1. chlorine-passivated Si(100)-2×1 surface with one chlorine atom on each dimer atom, etch step (*Si)2(*SiCl)SiCl + MeOH(g) → (*Si)2(*SiCl)Si(OCH3) + HCl(g) (MeOH replacing Cl), periodic slab with a lateral area of 1.18 nm²: HSE06-D3(BJ)//r²SCAN+rVV10 (remark: not checked against measurements) adsorption energy of the pre-reaction complex (negative if exothermic) -0.18 eV, E(separated products) − E(separated reactants) 0.14 eV, ΔE_rxn from isolated reactants to adsorbed products (before desorption) 0.14 eV, E_des of the gaseous product 0.00 eV
2. amorphous SiO2 with 4.1 OH per nm², etch step (*O)3SiF + HF(g) → (*O)2SiF2 + *OH (HF breaking the Si-O back bond), at a site where one Si atom starts bonded to F at 1.59, O at 1.60, O at 1.63, O at 1.63 Å, 1.45 nm² cell: ωB97M-V//r²SCAN+rVV10 with a CCSD(T) cluster correction (remark: not checked against measurements; one patch of a glass that a learned potential made; one site of one small amorphous model; the reference surface relaxed to a lower form; the surface is metastable, as it has a lower form) adsorption energy of the unreacted molecule (negative = exothermic) -0.49 eV, product energy with respect to the separated reactants -1.06 eV